Compound	Symmetry	System	Theory	Result
orthorhombic Hg₂Ge₂SeS	#25	superlattice with 1/1 periodicity	PET-OMAD-S+D3(BJ) (machine-learned potential)	highest Γ-point phonon frequency of the simulation cell 263.2 cm-1
rhombohedral Bi₄TeSeS	#160	superlattice with 1/1 periodicity	GFN1-xTB (tight binding)	highest Γ-point phonon frequency of the simulation cell 279.0 cm-1
cubic intermetallic Be₄IrAl	#216	-	PBEsol	highest Γ-point phonon frequency of the simulation cell 804.7 cm-1; median optical transition energy 3.674 eV; Poisson's ratio (Hill) 0.147; polycrystalline longitudinal elastic wave velocity vl 7.504 km s⁻¹; transverse wave speed cT in a polycrystalline solid 4.825 km s⁻¹; Debye temperature from elastic constants 748.2 K
orthorhombic intermetallic SrAuPb₂	#63	-	PET-OMAD-S (machine-learned potential)	highest Γ-point phonon frequency of the simulation cell 131.7 cm-1
tetragonal SrCdSb₂ (strontium cadmium antimonide)	#129	-	PET-OMAD-S (machine-learned potential)	highest Γ-point phonon frequency of the simulation cell 155.9 cm-1
rhombohedral AgInSeS	#160	superlattice with 1/1 periodicity	r2SCAN	highest Γ-point phonon frequency of the simulation cell 238.4 cm-1
monoclinic InGaAl₂Sb₂As₂	#3	superlattice with 1/1 periodicity	PET-OMAD-S (machine-learned potential)	highest Γ-point phonon frequency of the simulation cell 287.1 cm-1
SrNiS3	P63/mmc	-	PBEsol	highest Γ-point phonon frequency of the simulation cell 358.3 cm-1
trigonal intermetallic La₂CoNi	#164	superlattice with 1/1 periodicity	MACE-MPA-0 (machine-learned potential)	highest Γ-point phonon frequency of the simulation cell 159.1 cm-1
orthorhombic RbGaS₂ (rubidium gallium sulfide)	#40	-	PET-OMat-S (machine-learned potential)	highest Γ-point phonon frequency of the simulation cell 379.8 cm-1
orthorhombic PdAgAuSe (palladium silver gold selenide)	#38	superlattice with 1/1 periodicity	PET-OMAD-S (machine-learned potential)	highest Γ-point phonon frequency of the simulation cell 248.3 cm-1
CaBrCl	Cmmm	1 + 1 superlattice	PBEsol	highest Γ-point phonon frequency of the simulation cell 230.7 cm-1